Simulation summary

[rev-vdW-DF2] SnPtTe2S2 [P-1]: energy of mixing from SnPtTe4 and SnPtS4 in the C2/m structure = 40.70 meV/atom